Fm-3m Pt(100) on R3m Ga3PO7(11-20) by r²SCAN+rVV10 with HSE06 band edges (remark: this method failed a lab check: a barrier's change between two metals on one substrate) => barrier height Φ_Bn 2.17 eV, barrier height Φ_Bp 3.30 eV